| Crystal | Case | Functional | Remark | Result |
|---|---|---|---|---|
| gas-phase dissociation Al(C5Me5)Me⁺ → AlMe + C5Me5⁺ | - | ωB97M-V//ωB97X-D3(BJ) | not checked against measurements | 0 K dissociation energy 4.13 eV |
| gas-phase ion-pair formation e⁻ + NiH(dmap) → Ni(dmap)⁺ + H⁻ + e⁻ | dmap: 1-dimethylamino-2-propoxo | B2GP-PLYP-D3(BJ)//ωB97X-D3(BJ) | not checked against measurements | thermodynamic threshold (T = 0 K) 8.68 eV |